DFT results

## a single Cu adatom on Ta(110) under 3% of biaxial tension
r2SCAN+rVV10 results
remark: the program warned about an electronic state
adatom–Ta bond length (shortest) at the most stable site: 2.56 angstrom
adatom height at the lowest-energy site, relative to the outermost atom of the clean surface: 1.84 angstrom
net Bader charge at the lowest-energy adsorption site: -0.48 e
adatom spin moment magnitude (Hirshfeld) at the preferred adsorption site: 0.00 μB